Calculated properties

HSE run on Ba4Ir3O12 (R-3m, rhombohedral) finished: calculated least direct gap = 1.27 eV
r²SCAN run on BeB2 (Cmcm, orthorhombic) finished: density = 2.21 g/cm³, energy above competing phases = -37 meV/atom, cohesive energy = 5.50 eV/atom, states at Fermi level = 0.08 per eV per atom; vs experiment: BeB2 (phase not stated): density = 2.42 g/cm³ (pycnometry)